Simulation summary

Within HSE06 hybrid DFT, Sr3In4 (Immm) is found to have a lowest zone-center optical phonon frequency (negative if imaginary) of 40.55 cm^-1.
Within HSEsol, Y2NiZnSi2 (Pmm2) is found to have a lowest zone-center optical phonon frequency (negative if imaginary) of 109.8 cm^-1.